| Formula | Symmetry | Functional | Remark | Mixing energy relative to FeAl and FeGe in the Pm-3m structure [meV/atom] |
|---|---|---|---|---|
| Fe$_{2}$AlGe | P4/mmm | LDA | doubtful: it includes the strain energy of another functional's geometry | -70.62 |